Calculations on an O atom (bonded to 2 Si at 1.63 to 1.67 Å with an angle of 117°; 1.2 Å into the amorphous SiO2 from the interface) in a stack of monoclinic-phase (001) HfO2 on top of a-SiO2 with HSE06 (remark: one small model of the interface) yield a q_IAO(O) in the ground state of -0.93 e.